Simulation summary

formula; space group; method; remark; formation energy from the elements [eV per atom]
Ba2ScBiO6; R-3; WC; doubtful: it includes the strain energy of another functional's geometry; -2.52